Computed values

a mean-field microkinetic model on RPBE//rev-vdW-DF2 (worse than guessing on published processes) predicts that thermal ALD Rh on Rh(111), pulse sequence RhH(PF3)4 → CH3CH2I → H2 (doses: 10 Pa for 2 s then 100 Pa for 10 s then 100 Pa for 10 s, with 5 s purges) (remark: this model missed its lab check; no growth of Rh; that may be false, as this functional puts deposition too far uphill) has a net Rh atom uptake per ALD cycle at 100 °C of 0.00 atoms/nm², a net Rh atom uptake per ALD cycle at 200 °C of 0.00 atoms/nm², a net Rh atom uptake per ALD cycle at 300 °C of 0.00 atoms/nm² and a net Rh atom uptake per ALD cycle at 400 °C of 0.00 atoms/nm².
a mean-field microkinetic model on optB88-vdW//rev-vdW-DF2 (worse than guessing on published processes) predicts that thermal RhSi ALD (first pulse: [RhCl(CO)2]2, second pulse: Si3H8, substrate: Si-terminated RhSi(011), prototype: MnP, axes: b < a < c) (doses: 10 Pa for 2 s then 100 Pa for 10 s, with 5 s purges) (remark: this model missed its lab check; growth from the precursor alone may be false; the model has no sink for the precursor's carbon, so any that stays limits growth; some by-products' volatility is assumed; saturation is unsure, as dense layers rebuild the surface; unlimited, CVD-like growth from an endless supply of gas; the amount may depend on the film's assumed reach) has a net Rh atom uptake per ALD cycle at 400 °C of 40 atoms/nm² and a net Si atom uptake per ALD cycle at 400 °C of 53 atoms/nm².